Simulation summary

In the lab, MgCN2 (R-3m) shows a formation enthalpy of -0.654 eV/atom (298 K). When magnesium cyanamide (MgCN2) (P6_3/mmc) is calculated with DFT-PBEsol, the formation enthalpy is -0.66 eV atom⁻¹.

When TaNb5Cd4 (Cmmm) is calculated with DFT-PBEsol, the formation enthalpy is 0.11 eV atom⁻¹.

Measurements on LiAlSi2O6 (C2/c) find a formation enthalpy of -730.1 kcal/mol (α spodumene, 298 K). When LiAlSi2O6 (C2/c) is calculated with DFT (r2SCAN), the formation enthalpy is -3.03 eV atom⁻¹.

We ran hybrid DFT (HSE06) on Al5AsSb4 (Imm2) and found that its formation enthalpy is -0.34 eV atom⁻¹.

When Na5HCl4 (I4/mmm) is calculated with DFT-PBEsol, the formation enthalpy is -1.50 eV atom⁻¹.

We ran hybrid DFT (HSE06) on Ti10TaNb (C2/m) and found that its formation enthalpy is 0.10 eV atom⁻¹.

We ran SevenNet-l3i5 (machine-learned potential) on ThCuPO (P4/nmm) and found that its formation enthalpy is -2.00 eV atom⁻¹.

We ran r2SCAN+D3(BJ) on TaSnSe4 (C2/m) and found that its formation enthalpy is -0.65 eV atom⁻¹.

We ran DFT (r2SCAN) on Zr3RhN (Cmcm) and found that its formation enthalpy is -1.20 eV atom⁻¹.

We ran PET-OMat-S (machine-learned potential) on Mn2Au4Pd3 (C2/m) (remark: not the ground state) and found that its formation enthalpy is -0.21 eV atom⁻¹.

When Rb2SSe2 (Cmc2_1) is calculated with MS2 (remark: doubtful: it includes the strain energy of another functional's geometry), the formation enthalpy is -0.88 eV atom⁻¹.

We ran optB88-vdW on MoAl4 (I4/m) (remark: doubtful: it includes the strain energy of another functional's geometry) and found that its formation enthalpy is -0.20 eV atom⁻¹.

When Cd4ZnS5 (I-4) is calculated with hybrid DFT (HSE06), the formation enthalpy is -0.78 eV atom⁻¹.

When SrCa3Ru2Ga2 (Cm) is calculated with hybrid DFT (HSE06), the formation enthalpy is -0.21 eV atom⁻¹.

When Ta4RhCo (P4/mcc) is calculated with hybrid DFT (HSE06) (remark: doubtful: it includes the strain energy of another functional's geometry), the formation enthalpy is -0.24 eV atom⁻¹.

When GeBiTe3 (P-31m) is calculated with HSE06+D3(BJ) (remark: doubtful: it includes the strain energy of another functional's geometry), the formation enthalpy is -0.15 eV atom⁻¹.

We ran DFT (r2SCAN) on Mn3Si4 (I4/mmm) and found that its formation enthalpy is -0.20 eV atom⁻¹.

We ran DFT-PBEsol on Sn6Si3Ge (Cm) and found that its formation enthalpy is 0.09 eV atom⁻¹.

We ran PET-OMAD-S+D3(BJ) (machine-learned potential) on Cu4Mg2SiGeSe3S5 (Cm) and found that its formation enthalpy is -0.63 eV atom⁻¹.

When Ta4NiP (P4/mcc) is calculated with rMS-RPBEl (remark: doubtful: it includes the strain energy of another functional's geometry), the formation enthalpy is -0.47 eV atom⁻¹.

When LaZn2As2 (P-3m1) is calculated with DFT (r2SCAN), the formation enthalpy is -0.81 eV atom⁻¹.

When CdZn4Se2Te3 (Cm) is calculated with PET-OMAD-S (machine-learned potential), the formation enthalpy is -0.48 eV atom⁻¹.

When InAl3Ga2Te3Se3 (Cm) is calculated with rev-vdW-DF2, the formation enthalpy is -0.47 eV atom⁻¹.

We ran DFT (LDA) on LaCuIn2 (Cmcm) (remark: doubtful: it includes the strain energy of another functional's geometry) and found that its formation enthalpy is -0.39 eV atom⁻¹.